| Crystal | Space group | Functional | Remark | Magnetic moment per atom [μB/atom] |
|---|---|---|---|---|
| lanthanum oxide iodide | P4/nmm | vdW-DF-cx | - | 0.0 |
| Dy2B4O9 | P-1 | HSE | 4f moments left out | 0.0 |
| Mn2NiP2 | P-4m2 | r²SCAN | - | 0.0 |
| Sc3GaO6 | Pna2_1 | HSE | - | 0.0 |
| ordered Au2I2.5Br0.5 | P1 | r2SCAN+rVV10 | - | 0.0 |
| Li2Ba2ZnAs4 | Ibam | r2SCAN+rVV10 | - | 0.0 |
| W2Re5B4 | R-3m | GGA-PBE | - | 0.0 |
| Na2Co5I12 | P2/m | r2SCAN+U | the magnetic order is undecided | 0.2 |
| MnFeTe2 | P-4m2 | r²SCAN | - | 0.0 |
| As2TeSe2 | C2 | rev-vdW-DF2 | - | 0.0 |
| LiMnTe2 | P3m1 | r2SCAN+rVV10 | the magnetic order is undecided | 1.0 |
| RaThBr6 | Pc | r2SCAN+rVV10 | - | 0.0 |
| HgS | P63/mmc | GGA-PBE | - | 0.0 |
| TlTaO3 | I4_1md | r²SCAN | - | 0.0 |
| CsMnF4 | R-3 | r2SCAN+U+rVV10 | - | 0.7 |
| Fe2Co | Cmmm | r²SCAN | - | 2.4 |